Simulation summary

When Ca2H3NO6 (P-62m) is calculated with TASK, the me* is 2.57 m₀.
We ran GGA-PBE on InAlO3 (indium aluminum oxide) (P63/mmc) and found that its ΔHf is -2.2 eV per atom.
We ran rVV10 on intermetallic Co2Au3In3 (P3m1) (+3% axial strain along [0001] at fixed cross-section) (remark: doubtful) and found that its elastic strain energy is 4.224 meV/atom.
When InGaO3 (R3m) is calculated with DFT-LDA (remark: doubtful: it includes the strain energy of another functional's geometry), the ΔHf is -2.0 eV per atom.
When Ga2S2Te (I41md) (at 4 GPa) is calculated with PBE+D3, the mean atomic volume is 23 Å^3/atom.
When GeSi6C7 (R3m) (P = 3 GPa) is calculated with GFN1-xTB (tight binding), the density of states within about 0.4 eV of the Fermi energy is 0.227 states/eV per atom.
We ran DFT-LDA on an atomically thin sheet of As2Te3 and found that its electron affinity χ is 4.2 eV.
When Y2HfGeO7 (Cm) (at 5 GPa) is calculated with r2SCAN meta-GGA, the calculated bandgap is 2.9 eV.